Calculations on the etch step (*Cl)2(*O)2(*OH)InCl → the surface without it + InCl3(g) (InCl3 leaving; once the site has reacted with 3 HCl) on In2O3(111) (bixbyite, Ia-3, clean surface) (simulation box with 1.78 nm² in-plane area) with HSE06-D3(BJ)//r2SCAN+rVV10 (remark: not checked against measurements; it's only for a move to another site; other bonds change too) yield a reaction energy to the adsorbed products, before desorption of 0.12 eV.